An In atom (bonded to 5 O; 3.19 Å from the defect) at an O vacancy holding one H (charge +1; as H on metal; the missing O was bonded to 2 In and 1 Ga; nearest metals In at 1.8 Å, In at 2.2 Å, Ga at 2.8 Å, In at 3.2 Å and In at 3.6 Å) in amorphous In-Ga-Zn oxide (In:Ga:Zn = 10:1:1) was studied in r²SCAN (remark: such values missed their lab check, which had only other elements; a learned potential made the glass), where its quadrupole coupling constant C_Q of ¹¹⁵In equals -294 MHz and its asymmetry parameter η of the electric field gradient tensor equals 0.22. Within r²SCAN molecular dynamics, one impact of a neutral 25 eV He atom on dimerized Si(100) (2×1) with a single Cl chemisorbed on every dimer atom (incident along the normal, aimed at a point 0.1 Å from the highest Si atom, on a line that passes 0.75 Å from Cl 1.9 Å above the top and 0.10 Å from Si at the top, slab at 0 K, depths below the host's highest atom, negative above it) (remark: one trajectory, not a mean) is found to have a projectile d$_{NN}$ (t = 0.4 fs) of 2.88 Å, a projectile d$_{NN}$ (t = 2.2 fs) of 2.26 Å, a projectile d$_{NN}$ (t = 4.2 fs) of 1.66 Å, a projectile d$_{NN}$ (t = 6.3 fs) of 1.18 Å, a projectile d$_{NN}$ (t = 9 fs) of 1.26 Å and a projectile d$_{NN}$ (t = 11.2 fs) of 1.86 Å. HCl adsorbed on Al/Ru-terminated RuAl(110) was studied in optB88-vdW//rev-vdW-DF2 (remark: the same calculation in rev-vdW-DF2 missed its lab check), where its adsorption energy, with more negative values meaning stronger binding equals -0.42 eV. sodium- and indium-codoped wurtzite ZnO, with 4.17% and 4.17% of cation sites occupied, respectively (stress-free, one quasi-random Zn44Na2In2O48 cell, lowest unconstrained path found for polarization reversal in 48 formula units) was studied in r²SCAN+rVV10 (remark: not checked against measurements), where its ΔE$_{sw}$ (switching barrier) equals 58.5 meV per formula unit. An O atom (bonded to 1 In, 1 Ga and 1 Zn; 3.01 Å from the defect) at an O vacancy with one H 3.1 Å away (charge -1; as H on metal; the missing O was bonded to 2 Ga and 1 Zn; the metals nearest to the vacant site are In at 1.8 Å, Zn at 2.1 Å, Ga at 2.7 Å, In at 3.0 Å and Ga at 3.1 Å) in amorphous In-Ga-Zn-O (In:Ga:Zn = 1:1:2) was studied in r²SCAN (remark: such values missed their lab check; a learned potential made the glass; it may ionize in a larger cell; metals trap two of the electrons, and in HSE06 such forms are almost never as stable as charge +1), where its electric quadrupole coupling constant C_Q of the O-17 nucleus equals 4.20 MHz and its asymmetry parameter η of the electric field gradient tensor equals 0.64. the ZrCl$_{3}$–H bond-breaking step ZrHCl$_{3}$* → ZrCl$_{3}$* + H* on Al-terminated D023-ZrAl$_{3}$(110) was studied in rev-vdW-DF2 (remark: this method missed its lab check), where its activation energy from the adsorbed reactant equals 0.72 eV. Within HSE06-D3(BJ)//r²SCAN+rVV10, the reaction GaEt3 → GaEt2* + Et* (dissociative adsorption) on bare α-Al2O3(0001) (1.37 nm² cell) (remark: not checked against measurements) is found to have an energy of adsorption of the unreacted species (exothermic taken as negative) of -2.25 eV, a final-state energy referenced to the separated reactants of -2.56 eV and a ΔE from isolated reactants to the product in its lowest-energy configuration found of -2.81 eV. Within HSE06 ΔSCF, a Si atom (bonded to 1 O at 1.64 Å, 1 N at 1.82 Å and 2 Si at 2.43 to 2.47 Å; bonded to the added N; 0.8 Å into the Si0.75Ge0.25 from the interface) at a Si dangling bond (backed by three Si, a centre of the Pb family) with N in place of the Si (charge 0; 1.2 Å into the Si0.75Ge0.25 from the interface) in a stack of SiO$_{2}$/Si$_{0.75}$Ge$_{0.25}$(110) strained to Si (remark: atoms' shifts narrowly missed their lab check; one small model of the interface; the frozen core made Si's shifts 12% too large in test molecules) is found to have a Si 2p core-level shift relative to the same atom in the defect-free structure of 1.02 eV. A substitutional Li impurity at the Si site in NiSi$_{2}$ [Fm$\bar{3}$m] (rich limits set by the pure elements or spontaneous vacancies, ignoring other compounds) was studied in optB86b-vdW on r²SCAN geometries (remark: not checked against measurements; may not be converged with the cell's size), where its Li impurity formation energy in the Ni-rich limit, referenced to bulk Li equals -1.40 eV and its Li impurity formation energy in the Si-rich limit, referenced to bulk Li equals -0.91 eV. The complex formed by a substitutional Cl impurity at the C site and a substitutional vanadium impurity at the Si site in 4H-SiC (4H polytype, charge +1, spin 3/2, on the quasi-cubic site of C and the quasi-cubic site of Si, about Cs symmetry, nucleus: Si with 4 C at 1.88 to 1.90 Å, 5.62 Å from the atom with the most spin) was studied in DD-PBE0 on HSE06 geometries, where its net spin within the atom's Voronoi cell equals 0.019 electrons. Within PBEsol ΔSCF on r²SCAN+rVV10 geometries, an N atom (bonded to 2 C and Si) of intact adsorbed SiH2(NEt2)2 on pristine monoclinic ZrO$_{2}$($\bar{1}$11) (coverage 0.75 per nm²) (remark: not checked against measurements) is found to have a N 1s core-level shift (CLS) vs. N bonded to 2 C and Si in gas-phase BDEAS of -0.48 eV. A free-standing [110] nanowire (d = 1.28 nm) of HfN [Fm$\bar{3}$m] (36 atoms per repeat, as Hf18N18, in a competing spin state with moments of up to 0.26 μB that sum to 0.33 μB) was studied in RPBE on rescaled r²SCAN geometries (remark: not checked against measurements; another spin state competes), where its area-normalized axial ballistic conductance of the wire at 300 K equals 0.406 ×10¹⁵ S/m². Randomly distributed substitutional Pd on Mo sites in Mo [Im$\bar{3}$m] (12.0 per 100 lattice sites) was studied in r²SCAN on PBEsol geometries, where its approximate Mo share of the projected DOS at the Fermi level equals 87 % and its approximate Pd share of the projected DOS at the Fermi level equals 13 %. Within RPBE//rev-vdW-DF2, the reaction TiCpCl3* + SiH3* → TiCpCl2* + SiH3Cl* on Si-terminated C49-TiSi2(021) (axes a < c < b) (remark: this method puts whole depositions too far uphill; an adsorbed state has a lower form, perhaps behind a barrier; the surface itself rearranges) is found to have a ΔE$_{r}$ (each adsorbed species calculated separately) of -0.32 eV. Within DD-r²SCAN, O on F's site next to O on F's site in CaF2 [Fm-3m] (in its lowest form at each charge) (remark: the supercell may bias an open shell's anisotropy; not checked against measurements) is found to have a biaxial strain coefficient of the defect formation energy ((001) plane, tensile positive), lowest value over all orientations, charge state +2, Fermi energy at the valence-band edge of -131 meV/%, a max. slope of formation energy vs. (001) biaxial tensile strain across orientational variants of the defect, q = +2, E$_{F}$ = VBM of -128 meV/%, a minimum ∂E$_{form}$/∂ε over orientations, uniaxial tension along [110] with lateral relaxation, charge state +2, Fermi level at E$_{v}$ of -84 meV/% and a formation energy change per unit tensile strain under [110] uniaxial stress, highest value over orientations, q = +2, E$_{F}$ at the valence band maximum of 11 meV/%. Within GGA-PBEsol, Au substituting for Cu at the Σ5 (310)[001] symmetric tilt grain boundary in fcc Cu (one Au atom per 0.20 nm² of boundary, pulled along its normal at 0 K with the lateral lattice held, 40-site bicrystal 3.6 Å across at its narrowest with boundaries 12 Å apart) (remark: not checked against measurements; usually a few % past an instability) is found to have a theoretical tensile strength (peak normal stress) of 18.7 GPa. an O vacancy holding one H in amorphous In-W oxide (In:W = 5:1) (charge -1, with H bonded to W at 1.83 Å, and 2.33 Å from the nearest O) was studied in r²SCAN (remark: a learned potential made the glass; this method's wavenumbers just missed their lab check), where its highest-frequency H vibrational mode (harmonic) equals 1550 1/cm and its Bader charge of H equals -0.49 e. Within LAK with a full core hole on r²SCAN geometries, an O atom (neighbours Ga at 1.81 Å (which has 4 O), Ga at 1.83 Å (4 O), Zn at 2.27 Å (5 O)) in Ga-Zn-O in the amorphous phase (Ga:Zn at. ratio 5:1) (defect-free, quenched sample 7, 1 eV broadening, energy scale calibrated to ZnO's measured peak) (remark: not checked against measurements; a learned potential made the glass) is found to have a σ$_{peak}$ (O K-edge absorption, 1st of 2 peaks) of 1.03 Mb and an O K-edge absorption cross section at the 2nd of 2 peaks of 0.98 Mb. Within DD-r²SCAN, the complex formed by a substitutional B impurity at the Si site and a substitutional O impurity at the N site in β-Si$_{3}$N$_{4}$ [P6$_{3}$/m] (on the N site with 3 Si neighbours at a mean 1.74 Å, net spin 1 μB at charge -1 and 0 μB at charge -2, in a metastable form at charge -2) (remark: one charge is never the lowest (negative U); the pair isn't bound at some charges) is found to have a (2-/1-) thermodynamic transition level above the valence band edge of 5.96 eV and a (2-/1-) thermodynamic transition level below the conduction band edge of 0.99 eV. Within r²SCAN, vacancy-mediated migration of Sb in W$_{2}$C [P$\bar{3}$1m] (on W's site, paired with a vacancy of W) (remark: not checked against measurements; the host rearranges differently round the pair and the lone vacancy) is found to have a solute–vacancy binding energy (positive = attractive) of 1.96 eV. Within r²SCAN with semicore states, an O atom (bonded to 3 Ga at 1.89 to 1.95 Å) in In-Ga-O in the amorphous phase (In:Ga at. ratio 1:5) (defect-free, quenched sample 5) (remark: such values missed their lab check; a learned potential made the glass) is found to have an electric quadrupole coupling constant C_Q of the O-17 nucleus of 6.43 MHz. the surface reaction SiH$_{3}$Br_ads → SiH$_{2}$Br_ads + H_ads on tetragonal MoSi$_{2}$(110) terminated by both Mo and Si atoms was studied in RPBE//rev-vdW-DF2 (remark: it probably has a faster way to split; the saddle is mainly another motion than the bond's breaking; further bonds break past the saddle), where its activation energy from the adsorbed reactant equals 0.55 eV and its E$_{TS}$ − E(gas-phase reactant) equals -0.32 eV. A recoiling N atom in BN [F-43m] (bonded to 4 B, 184-atom cell at 0 K, kicked along [0.17 -1 0.01], 48° from pointing at a bonded neighbour, on a line that passes 0.6 Å from the N atom 3.6 Å ahead, one trajectory after a recoil of 29.7 eV) was studied in r²SCAN molecular dynamics, where its time to peak potential energy equals 26.2 fs, its distance between the recoiling atom and its original site at the time of maximum PE equals 2.34 Å, its minimum B–B pair separation r$_{min}$ attained in the simulation box equals 2.16 Å, its B–N distance of closest approach in the simulation cell equals 1.22 Å and its minimum N–N pair separation r$_{min}$ attained in the simulation box equals 1.20 Å. arsenic segregated at the Mo(001)∥TiN(001) coincidence interface (substituting on the most compressed Mo site, one solute atom per 0.79 nm², matched at 8:9 surface cells, rotated by 45°, TiN strained by -0.7% and -0.7%) was studied in r²SCAN (remark: not checked against measurements; an idealized interface, with no sites tried inside the TiN), where its segregation energy from substitutional solution in bulk molybdenum (negative when the solute is bound) equals -0.57 eV.